DFT results

HO–Si(NH)–O–Si–NH2 surface dimer / DFT-PBE / strain and crowding energy: 0.54 eV per dimer / ionisation energy: 3.90 eV